Mg₂OS in Pmmn, no. 59, As_S center, 1 in every 8 substituted
functional: DFT-PBEsol
energy of substitution: 3.30 eV

Pd₂NiSiGe₃ in Cm, no. 8
functional: DFT-r2SCAN
formation energy from the elements: -0.21 eV atom⁻¹